DFT results

1. VNi3Si2 (P-6m2): RPA@r2SCAN ΔEf -0.20 eV/atom
2. rhombohedral BiInTe3 (R3m): HSE06+D3 calculated VBM–CBM gap 0.55 eV